Calculated properties

We ran r2SCAN meta-GGA on orthorhombic Hf2ZrGe3 (Pnma) and found that its total magnetic moment per atom is 0.00 μB/atom.